First-principles data

W in place of Ti at the interface of TiSi(001) on Si(111) (1.95×10¹⁴ per cm²) was studied in HSE (remark: an idealized interface; the same calculation in r2SCAN failed its lab check), where its change in n-type Schottky barrier height (doped − undoped) equals -0.13 eV.